compound & space group & theory & remark & E$_{f}$ [eV atom⁻¹] \\
\hline
Al2 Ga2 P1 Sb3 & P3m1 & HSE06 & doubtful: it includes the strain energy of another functional's geometry & -0.31 \\
Al2 In1 Mg3 Y6 & Immm & HSE06 & - & -0.39 \\
C1 Sb1 Zr6 & R$\bar{3}$ & vdW-DF-cx & - & -0.44 \\
Ag1 O1 Te1 Y1 & R$\bar{3}$m & r2SCAN & - & -1.91 \\